Computed values

Calculations on Sr<sub>4</sub>ZnN<sub>3</sub> [#10] (spin-paired calculation) with r2SCAN meta-GGA yield a ΔE<sub>f</sub> of -0.67 eV/atom. With r2SCAN+rVV10, we obtain for NiAuO<sub>2</sub>(NO<sub>3</sub>) [#176] a ΔE<sub>f</sub> of -0.39 eV/atom. With r2SCAN+rVV10, we obtain for MoO<sub>2</sub>F<sub>2</sub> [#173] a ΔE<sub>f</sub> of -2.41 eV/atom. When MoO2F2 (phase not stated) is measured, the formation enthalpy is -1200 kJ/mol (298 K). With r2SCAN meta-GGA, we obtain for V<sub>3</sub>Ga<sub>2</sub>N [#213] a ΔE<sub>f</sub> of -0.69 eV/atom. Calculations on DyFe4Si2 [Pnnm] with r2SCAN meta-GGA yield a ΔE<sub>f</sub> of -0.40 eV/atom. With HSE06 hybrid DFT, we obtain for BiTiOsO6 [R3] a ΔE<sub>f</sub> of -1.65 eV/atom. With r2SCAN meta-GGA, we obtain for Mn2CuGa [P4/mmm] a ΔE<sub>f</sub> of -0.14 eV/atom. With r2SCAN+rVV10, we obtain for ordered NiHf<sub>0.5</sub>Zr<sub>0.5</sub>S<sub>3</sub> [#156] a ΔE<sub>f</sub> of -1.22 eV/atom.